DFT results

formula  case  method  remark  result
surface reaction RuO(C6H6)_ads → Ru(C6H6)_ads + O_ads on single-crystal Ru(10-15)  -  optB88-vdW//rev-vdW-DF2  this method puts whole depositions too far uphill; a bond is so stretched that an adsorbate may be little more than its pieces  ΔE_rxn (species adsorbed separately) -0.64 eV
surface reaction cyclo[CH(SiH)CHCHCHCH](ads) → cyclo[CH(Si)CHCHCHCH](ads) + H(ads) on PtSi(011) (Si termination, b < a < c setting)  -  rev-vdW-DF2  not checked against measurements  ΔE_rxn (species adsorbed separately) -0.25 eV
a-SiO2 (4.1 OH/nm²)  reaction O-H* + Hf(MeCp)2Me2 → O-Hf(MeCp)2Me* + CH4 (Hf(MeCp)2Me2 = dimethylbis(methylcyclopentadienyl)hafnium), cell footprint 1.45 nm²  HSE06-D3(BJ)//r²SCAN+rVV10  not checked against measurements; one patch of a glass that a learned potential made; the slab has a lower form  energy of the adsorbed products relative to the separated reactants -2.82 eV; ΔE, separated reactants → separated products -2.63 eV; desorption energy of the gaseous by-product 0.19 eV
SiClOCH(CH2N(CH3)2)(CH3)* → dmap* + SiCl* on Ni-terminated δ-Ni2Si(100) (b < a < c)  dmap: 1-dimethylamino-2-propoxide  rev-vdW-DF2  not checked against measurements  ΔE_rxn (species adsorbed separately) 0.42 eV